- triclinic O$_{29}$Se$_4$U$_4$V$_2$ (P$\bar{1}$): r2SCAN+D4 rigidity modulus 19 GPa, Young modulus 45 GPa
- VIr4Be3 (Pmmn): r²SCAN rigidity modulus 137 GPa, Young modulus 354 GPa
- orthorhombic Cu$_3$La$_4$N$_6$O$_6$Sr$_8$ (Immm): r²SCAN rigidity modulus 55 GPa, Young modulus 139 GPa
- Cs2Cd2AsTeCl (I4mm): r²SCAN rigidity modulus 8 GPa, Young modulus 20 GPa
- BiInO3 (I4/m): r²SCAN rigidity modulus 18 GPa, Young modulus 48 GPa
- monoclinic Al$_8$Mo$_2$W (C2/m): r²SCAN rigidity modulus 117 GPa, Young modulus 281 GPa
- monoclinic Ba$_4$O$_8$TeV$_2$ (C2/m): r²SCAN rigidity modulus 18 GPa, Young modulus 47 GPa
- monoclinic KMg$_2$PTe (C2/m): r²SCAN rigidity modulus 21 GPa, Young modulus 51 GPa
- Cs2Sc6S9 (P-31m): r²SCAN rigidity modulus 30 GPa, Young modulus 75 GPa
- SrLu2Y9Zn2S10 (P4/nmm): r²SCAN rigidity modulus 52 GPa, Young modulus 130 GPa
- monoclinic AgO$_{12}$P$_3$PdZn$_3$ (C2/c): r2SCAN+rVV10 rigidity modulus 46 GPa, Young modulus 125 GPa
- ZnCdCuTe<sub>3</sub> (C2/m, monoclinic): r2SCAN+rVV10 rigidity modulus 13 GPa, Young modulus 35 GPa
- Ca2Sc2O5 (R-3m): r2SCAN+rVV10 rigidity modulus 56 GPa, Young modulus 150 GPa
- Ni8Cr2O11 (P-1): r2SCAN+U rigidity modulus 102 GPa, Young modulus 261 GPa
- Mg2CdTe3 (Cc): r2SCAN+rVV10 rigidity modulus 13 GPa, Young modulus 36 GPa
- ScHf3N4 (P63/mmc): r²SCAN rigidity modulus 183 GPa, Young modulus 445 GPa
- cubic NaPd$_3$ (Pm$\bar{3}$m): r²SCAN rigidity modulus 37 GPa, Young modulus 101 GPa
- orthorhombic Os$_3$Si$_5$Y$_2$ (Pnnm): r²SCAN rigidity modulus 104 GPa, Young modulus 261 GPa
- orthorhombic BC$_{16}$Ga$_{15}$V$_{48}$ (Fmm2): r²SCAN rigidity modulus 98 GPa, Young modulus 252 GPa
- YMg2Au (Cmcm): r²SCAN rigidity modulus 23 GPa, Young modulus 62 GPa
- Mg7Ti10N18 (C2): r²SCAN rigidity modulus 146 GPa, Young modulus 353 GPa
- Rb2Ca8Si3As2 (R-3m): r²SCAN rigidity modulus 19 GPa, Young modulus 46 GPa
- tetragonal Ag$_8$Al$_4$Y (I4/mmm): r²SCAN rigidity modulus 37 GPa, Young modulus 99 GPa
- Ir4CuB3 (I4/mcm): PBEsol rigidity modulus 45 GPa, Young modulus 129 GPa
- triclinic As$_7$Cu$_3$LiO$_{32}$SSr$_8$ (P1): r2SCAN+U rigidity modulus 19 GPa, Young modulus 51 GPa
- cubic In$_2$O$_7$Ru$_2$ (Fd$\bar{3}$m): r2SCAN+rVV10 rigidity modulus 92 GPa, Young modulus 243 GPa
- monoclinic PbPd$_5$ (C2/m): r²SCAN rigidity modulus 33 GPa, Young modulus 92 GPa
- TlIn4Al5F30 (P-1): r2SCAN+rVV10 rigidity modulus 38 GPa, Young modulus 88 GPa
- Pt4Cu3Au12 (R3): r²SCAN rigidity modulus 31 GPa, Young modulus 87 GPa
- tetragonal HSn$_2$Ti$_6$ (I4/mmm): r²SCAN rigidity modulus 52 GPa, Young modulus 136 GPa
- kesterite Cu$_2$S$_4$SiZn: r²SCAN rigidity modulus 39 GPa, Young modulus 101 GPa
- orthorhombic Ag$_2$Al$_4$AsPS$_4$ (Pmc2$_1$): r²SCAN rigidity modulus 26 GPa, Young modulus 69 GPa